Computed values

Q: What does r2SCAN + SOC give for BaPtH6 (R-3m)?
A: The valence-band spin-orbit splitting Δ_SO is 0.83 eV, the SOC-induced valence-band spin splitting is 0.00 meV, the linear-in-k valence-band spin-splitting parameter is 0.00 eV Å, the spin splitting of the conduction band is 0.00 meV and the spin-splitting parameter α of the conduction band is 0.00 eV Å.

Task: estimate the r²SCAN result for TiIrO4 (#7).
Answer: energy above the convex hull 67 meV atom⁻¹, cohesive energy (E_coh) 5.93 eV atom⁻¹, theoretical density 7.93 g/cm^3, formation energy E_f calculated with spin–orbit coupling (SOC) -2.087 eV atom⁻¹ and E_coh with spin-orbit coupling 5.82 eV atom⁻¹